vapor-phase conversion of Ru(CH2CHCHCH2)(CO)2 into RuH(CH2CHCHCH2)(SiH3)(CO)2 via SiH4 oxidative addition | transition-state theory with Eckart tunneling on ωB97M-V//ωB97X-D3(BJ) (remark: this method missed its lab check on rates; in ωB97M-V at 300 °C it's limited by collisions, so only an upper bound; a far lower saddle may exist; overstated, as the saddle lies below the reactants; may be far slower at low pressure) | log10 rate constant (cm3 molecule-1 s-1, 100 °C, high-P limit): -9.4 | log10 rate constant (cm3 molecule-1 s-1, 200 °C, high-P limit): -9.3 | log10 rate constant (cm3 molecule-1 s-1, 300 °C, high-P limit): -9.3 | log10 rate constant (cm3 molecule-1 s-1, 400 °C, high-P limit): -9.3